Calculations on Dy₂Ru₂O₇ in No. 227 (at a temperature of 300 K) with r2SCAN yield a size of cubic forces relative to harmonic forces in per cent for classical thermal motion of 14, a percentage of the inverse lifetime of heat-carrying phonons due to four-phonon collisions of 10 and a wave-like tunneling share of κ_L in percent of 9.